Simulation summary

Formula & System & Method & Remark & Result \\
\hline
β-Si3N4(0001) with 6.0 OH and 6.0 NH per nm², carrying the product of O-H* + MoO2Br2 → O-MoO2Br* + HBr & reaction MoO2Br* + H2 → MoHO2* + HBr, 1.50 nm² cell, gas at 10 Pa & transition-state theory on r2SCAN+rVV10 & not checked against measurements; the reference surface relaxed to a lower form; the slab has a lower form & log10 of the net rate per site in s⁻¹, ignoring competing reactions (150 °C) -13.7; log10 of the net rate per site in s⁻¹, ignoring competing reactions (250 °C) -10.7; log10 of the net rate per site in s⁻¹, ignoring competing reactions (350 °C) -8.6; log10 of the net rate per site in s⁻¹, ignoring competing reactions (450 °C) -7.1 \\
wurtzite GaN with Gd on 16.7% of the cation sites & stress-free, one quasi-random Ga40Gd8N48 cell, uniform polarization reversal through the layered hexagonal structure & r2SCAN & - & spontaneous polarization (half the charge switched along c) 120.2 μC/cm² \\
rock salt-type AlN:Mg,V (4.17% Mg, 2.08% V, relative to all cations) & stress-free, one quasi-random Al45Mg2VN48 cell & LDA & not checked against measurements & lattice constant a 4.024 Å \\
hydroxylated α-cristobalite SiO2(101) with 4.9 single silanols per nm² & reaction O-H* + Si(nPr)Cl3 → O-SiCl3* + C3H8 (first ligand exchange), 1.63 nm² cell & ωB97M-V//r2SCAN+rVV10 & not checked against measurements & adsorption energy before reaction (negative if bound) -0.63 eV; reaction energy (from the separated reactants to the separated products) -1.26 eV; reaction energy (from the separated reactants to the separated products, at the best site found) -1.34 eV; reaction energy (from the separated reactants to the adsorbed products, before desorption) -1.60 eV; desorption energy of the gaseous product 0.34 eV \\